{"compound": "Ta5Ni", "space_group": "C2/m", "method": "WC", "remark": "doubtful: it includes the strain energy of another functional's geometry", "energy relative to the P4/mmm phase [meV atom⁻¹]": 3.80}
{"compound": "Ca2AsI", "space_group": "P3m1", "method": "AM05", "formation energy per atom [eV atom⁻¹]": -1.37}
{"compound": "Ag2InGaO4", "space_group": "P-3m1", "method": "SevenNet-0 (machine-learned potential)", "C44 [GPa]": 10.00, "ν_H": 0.388}
{"compound": "La2CoCuGe2", "space_group": "P-6m2", "method": "DFT-PBEsol", "volumetric mass density [g/cm^3]": 7.253, "mean NN distance [Å]": 2.629, "a-axis length [Å]": 4.112, "c-axis lattice parameter [Å]": 8.531, "⟨d_NN⟩ (Co site, 3-fold coordination) [Å]": 2.374}
{"compound": "C15 ZrCr2", "space_group": "Fd-3m", "method": "DFT (LDA)", "softest optical mode frequency at q = 0 (negative if unstable) [1/cm]": 189.5}
{"compound": "Co2PdFe4", "space_group": "I4mm", "system": "-0.8% (110) biaxial strain", "method": "MACE-MPA-0 (machine-learned potential)", "volume [Å³ per atom]": 12.2}
{"compound": "Ru4Co5", "space_group": "I4/mmm", "method": "DFT-HSE06", "density of states within about 0.2 eV of the Fermi energy [states/eV per atom]": 0.536, "spin polarization around the Fermi energy [%]": -10.18, "largest atomic spin magnetic moment [Bohr magnetons]": 2.136}
{"compound": "Hf3TaAl2C2", "space_group": "P-6m2", "method": "DFT-PBEsol", "volume [Å³ per atom]": 15.7}
{"compound": "Fe2S3N", "space_group": "C2/m", "system": "C2/m order with 0% unlike pairs", "method": "HSE12s", "magnetic moment [Bohr magnetons per atom]": 0.17}
{"compound": "Ga4Se3S", "space_group": "P63mc", "system": "+2.4% uniaxial strain along [1-100]", "method": "rev-vdW-DF2", "electron effective mass [m_0]": 0.11}
{"compound": "RbKNaP", "space_group": "P63mc", "method": "DFT-PBEsol", "formation energy per atom [eV atom⁻¹]": -0.25}
{"compound": "Sc3Co2Zn", "space_group": "P4/mmm", "method": "r²SCAN-L", "remark": "not the ground state; doubtful", "volume [Å³ per atom]": 16.1}
{"compound": "InMnGaCl6", "space_group": "P312", "system": "antiferromagnetic order between adjacent (10-10) planes", "method": "DFT-HSE06", "theoretical bandgap energy [eV]": 2.96}
{"compound": "Ti2N2S", "space_group": "P-3m1", "method": "DFT-HSE06", "volume [Å³ per atom]": 11.9}
{"compound": "CuWS4", "space_group": "P2/c", "method": "PBEsol+DMFT", "largest screened d-shell local moment in the paramagnetic phase [Bohr magnetons]": 0.025, "max. instantaneous d moment [Bohr magnetons]": 0.486, "quasiparticle mass renormalisation": 1.008}
{"compound": "Ag2SiS2Se", "space_group": "Imm2", "method": "PET-OMAD-S (machine-learned potential)", "formation energy per atom [eV atom⁻¹]": -0.32}
{"compound": "BaPbUCoO6", "space_group": "I-4m2", "method": "DFT-HSE06", "remark": "doubtful: the run may have ended in a false, metastable or unconverged electronic or spin state", "theoretical bandgap energy [eV]": 3.27}
{"compound": "C20H16Br2", "space_group": "P-1", "method": "DFT (LDA)", "theoretical direct band gap [eV]": 3.356}
{"compound": "Sc5Ga3N8", "space_group": "Cmm2", "method": "DFT (LDA)", "remark": "doubtful: it includes the strain energy of another functional's geometry", "formation energy per atom [eV atom⁻¹]": -1.53}
{"compound": "C12H16ZnN2S8", "space_group": "C2/m", "method": "r²SCAN+D3(BJ)", "remark": "without LO-TO splitting", "highest phonon wavenumber at q = 0 (without LO–TO splitting) [1/cm]": 3196}
{"compound": "Sn8S4SeTe3", "space_group": "C2/m", "system": "ε_[001] = +2%, uniaxial", "method": "DFT-PBEsol", "theoretical bandgap energy [eV]": 0.00}
{"compound": "Pd7Sn3", "space_group": "C2/m", "system": "+2% (001) biaxial strain", "method": "DFT-r2SCAN", "volume [Å³ per atom]": 16.8}
{"compound": "ScInAlN3", "space_group": "P3m1", "method": "DFT (LDA)", "reciprocal of the direction-averaged inverse hole effective mass [m_0]": 0.522}
{"compound": "Zr2CrIr2CuGa2", "space_group": "P-4m2", "method": "MACE-MPA-0 (machine-learned potential)", "formation energy per atom [eV atom⁻¹]": -0.48}